| compound | symmetry | system | method | remark | result | measured |
|---|---|---|---|---|---|---|
| InGaS2 | P-6m2 | -2.25% uniaxial strain along [1-100] | PBE+D3(BJ) | - | conduction-band effective mass 0.17 mₑ | - |
| EuPdCdCu | F-43m, No. 216 | - | PBEsol | - | cell volume per atom 19.1 A^3/atom | - |
| Al2PAs | P3m1 | +1.5% biaxial strain in the (0001) plane, other dimensions held | r²SCAN | - | lowest zone-center optical phonon frequency (negative if imaginary) 53.34 cm^-1; direction-averaged optical dielectric constant 7.841; n_avg (long-wavelength limit, mean over directions) 2.800; birefringence (ne − no) -0.019 | - |
| Ruddlesden–Popper Li2SrNb2O7 | I4/mmm, No. 139 | - | HSE06@PBE | - | calculated min. direct gap 3.969 eV | - |
| Ge4SSe2Te | Pm | +1% biaxial strain in the (001) plane | rev-vdW-DF2 | doubtful | conduction-band effective mass 0.22 mₑ | - |
| PtPd2NiSi4 | Pm, No. 6 | (001)-plane biaxial strain: +2% | MACE-MPA-0 (machine-learned potential) | - | E_strained − E_unstrained 7.040 meV per atom; avg. in-plane stress (+ = tension) 3.836 GPa | - |
| W3MoO12 | I4mm | -0.8% uniaxial strain along [110] | PET-OMAD-S (machine-learned potential) | - | cell volume per atom 13.9 A^3/atom | - |
| CaSrCuO3 | Imm2, No. 44 | - | LDA | - | cell volume per atom 12.8 A^3/atom | - |
| Co3InPbS2 | R-3m, No. 166 | - | HSE06 | doubtful: the step to a band edge, which was taken from another method's bands, may not hold here | calculated min. direct gap 0.738 eV | - |
| ScGa2AlO6 | R3, No. 146 | - | PBE | - | conduction-band effective mass 0.38 mₑ | - |
| KFe3Al8O17 | Cm, No. 8 | - | PBE+U | - | largest atomic spin magnetic moment 4.280 μ_B | - |
| Al2B2N3Sb | Cm, No. 8 | - | PET-OMat-S (machine-learned potential) | without LO-TO splitting | ω_max(Γ) 1103 cm^-1 | - |
| ordered Hf0.5Ti0.5S0.5Se1.5 | P3m1, No. 156 | using the HfZrSSe3 cell parameters | PBE+D3(BJ) | - | Voigt–Reuss–Hill shear modulus 20.30 GPa; polycrystalline Young's modulus (Hill) 47.35 GPa; second-order elastic constant C11 93.92 GPa; second-order elastic constant C12 16.40 GPa; second-order elastic constant C13 3.97 GPa; second-order elastic constant C33 23.98 GPa | - |
| Ta2TiVC4 | C2/m | +2.4% uniaxial strain along [010] | PBE | - | cell volume per atom 10.5 A^3/atom | - |
| niobium disulfide | - | atomically thin sheet | PBE | - | lattice parameter a 3.343 Å; mean nearest-neighbour distance 2.482 Å; height difference Δz between the highest and lowest atoms 3.122 Å; minimum first-shell coordination distance d_min of S 2.482 Å; longest S bond length in the first coordination shell 2.482 Å | - |
| YZnGaO4 | R3m, No. 160 | - | PBE | - | calculated min. direct gap 2.343 eV | - |
| Fe2Co3Ni3 | P-4m2, No. 115 | (001)-plane biaxial strain: +2.25% | MACE-MPA-0 (machine-learned potential) | - | cell volume per atom 11.4 A^3/atom | - |
| Mn2ZrGeO6 | R3, No. 146 | - | PBEsol | doubtful | hole effective mass mh* harmonically averaged over directions 5.657 mₑ | - |
| Ba2Sm2Fe4O11 | Cmmm, No. 65 | - | PBE+U | - | lattice parameter a 8.018 Å; unit-cell edge length b 15.65 Å; unit-cell edge length c 3.930 Å | - |
| copper indium oxide | P3m1, No. 156 | at 4 gigapascals | revPBE | - | density of states N(E) averaged over approximately EF ± 0.2 eV 0.434 states/eV per atom; avg. Fermi velocity vF 1.895 10⁵ m/s | - |
| MnFe3Pt2Pd2 | Pmmm, No. 47 | - | PBEsol | - | lattice parameter a 3.648 Å; unit-cell edge length b 3.876 Å; unit-cell edge length c 7.635 Å; density ρ 12.70 g/cc; mean nearest-neighbour distance 2.609 Å; minimum first-shell coordination distance d_min of Mn 2.577 Å | - |
| AlB2-type NbB2 | P6/mmm | - | PBEsol | - | Debye temperature ΘD from the average sound velocity 892.2 K | Debye temperature 617 K (calorimetric, low temperature, acoustic modes only convention, low-temperature heat capacity) |
| ordered Ba0.5Sr0.5ZrO3 | P4/mmm, No. 123 | (001)-plane biaxial strain: -1.5% | LDA | - | (001) out-of-plane strain 0.741 % | - |
| Cd2BiAsS6 | P-31m, No. 162 | ordering with P-31m symmetry, 33% of pairs unlike | PBE | - | ΔEf -0.19 eV per atom | - |
| Sb4Si3O12 | I-43d, No. 220 | - | r²SCAN | - | calculated Eg 4.47 eV | - |
| CoVSi2 | Pmmm, No. 47 | - | PET-OMat-S (machine-learned potential) | - | ΔEf -0.34 eV per atom | - |
| InGa3Se4 | P3m1 | -2.4% uniaxial strain along [11-20] | PBE+D3(BJ) | without LO-TO splitting | ω_max(Γ) 300 cm^-1 | - |
| NbP | I41md | - | PBEsol | - | ΔEf -1.10 eV per atom | - |
| Li2AuBi | F-43m, No. 216 | at 2.5 gigapascals | PBE | - | density of states N(E) averaged over approximately EF ± 0.2 eV 0.117 states/eV per atom | - |
| GaAlBP3 | P3m1, No. 156 | - | PBE | - | density ρ 3.127 g/cc; mean nearest-neighbour distance 2.182 Å; lattice parameter a 3.652 Å; unit-cell edge length c 18.43 Å; avg. 1NN shell distance (P site) 2.248 Å | - |
| PbCd5S2Se4 | Cm, No. 8 | +1.5% axial strain in the [010] direction | r²SCAN | - | lattice parameter a 18.62 Å; unit-cell edge length b 4.372 Å; unit-cell edge length c 8.783 Å; density ρ 5.435 g/cc; mean nearest-neighbour distance 2.623 Å; minimum first-shell coordination distance d_min of Cd 2.530 Å | - |
| Cd2HfSnO6 | R3 | - | PBE | - | second-order elastic constant C13 108.1 GPa; second-order elastic constant C33 199.3 GPa; second-order elastic constant C44 74.54 GPa; νH 0.303; polycrystalline longitudinal sound velocity 5.702 km s⁻¹; vt (polycrystal) 3.031 km s⁻¹ | - |